Computed values

Within r2SCAN, the lithium gallium titanium sulfide LiGaTiS4 (#82) is found to have a theoretical band gap of 1.7 eV.
Ga1 H2 O4 Sc1 (#6) was studied in HSE06, where its theoretical band gap equals 5.6 eV.
La2O2Se (P-3m1) was studied in HSE06, where its theoretical band gap equals 3.4 eV.
Within HSE06, rhombohedral perovskite PrAlO3 (remark: 4f levels left out) is found to have a theoretical band gap of 5.6 eV.
Within HSE06, La4 N2 Te3 (#12) is found to have a theoretical band gap of 1.4 eV.
Within r²SCAN+rVV10, the copper cadmium iodide Cu2CdI4 (#121) is found to have a theoretical band gap of 1.7 eV.
Within HSE06, the cadmium bromide CdBr2 (#166) is found to have a theoretical band gap of 4.1 eV.
alpha-CuInSe2 was studied in r²SCAN+rVV10, where its theoretical band gap equals 0.0 eV. In the lab, it shows a band gap of 1.04 eV (298 K).
the lead magnesium chloride PbMgCl6 (#5) was studied in HSE06, where its theoretical band gap equals 2.8 eV.
Within DD-r²SCANH with spin-orbit coupling, NaTlBeF4 (I-4) is found to have a theoretical band gap of 8.2 eV.
the beryllium palladium fluoride BePdF4 (#15) was studied in HSE06, where its theoretical band gap equals 3.8 eV.
Within HSE06+D3, ScAlAs2 (I-42d) is found to have a theoretical band gap of 1.9 eV.